Computed values

r²SCAN+rVV10 run on a free-standing (011) film of 3 cation layers cut from antipolar orthorhombic (Pbca) Hf0.5Zr0.5O2, indexed on a 10.0 × 5.2 × 5.1 Å cell, Hf and Zr in alternate planes, bare (remark: not checked against measurements; the film left that phase as it relaxed, and what it became depends on the search) finished: mean bond length of O bound to 2 cations (at the face with the lower vacuum level) = 1.97 Å, mean Bader charge of O bound to 2 cations (at the face with the lower vacuum level) = -1.26 e, mean bond length of O bound to 3 cations (at the face with the lower vacuum level) = 2.13 Å, mean Bader charge of O bound to 3 cations (at the face with the lower vacuum level) = -1.33 e
r²SCAN+rVV10 run on a free-standing (110) film of 5 cation layers cut from polar orthorhombic (Pca21) ZrO2, polar axis c, bare (remark: not checked against measurements) finished: mean bond length of O bound to 2 cations (at the face with the lower vacuum level) = 2.02 Å, mean Bader charge of O bound to 2 cations (at the face with the lower vacuum level) = -1.26 e, mean bond length of O bound to 3 cations (at the face with the lower vacuum level) = 2.12 Å, mean Bader charge of O bound to 3 cations (at the face with the lower vacuum level) = -1.32 e
r²SCAN+rVV10 run on 5-cation-layer unsupported (011) slab of polar Pmn2_1 HfO2, indices referred to a 3.4 × 5.1 × 3.8 Å cell, clean surfaces, faces labeled by the as-cut polarization (remark: not checked against measurements; the film left that phase as it relaxed, and what it became depends on the search) finished: mean bond length of O bound to 2 cations (at the polarization's positive face) = 1.98 Å, mean Bader charge of O bound to 2 cations (at the polarization's positive face) = -1.22 e, mean bond length of O bound to 3 cations (at the polarization's positive face) = 2.13 Å, mean Bader charge of O bound to 3 cations (at the polarization's positive face) = -1.33 e, mean bond length of O bound to 4 cations (at the polarization's positive face) = 2.19 Å, mean Bader charge of O bound to 4 cations (at the polarization's positive face) = -1.35 e